Formula & System & Functional & ⁶⁹Ga nuclear quadrupole coupling eQV_zz/h [MHz] & Site spin magnetisation (Voronoi-cell integration) [electrons] \\
\hline
GaN (gallium mononitride) & (Li_Ga + Ca_Ga) complex, charge -2, spin 1/2, about Cs symmetry, nucleus: Ga with 4 N at 1.94 to 1.96 Å, 3.35 Å from the atom with the most spin & DD-PBE0 on HSE06 geometries & 4.99 & -0.001 \\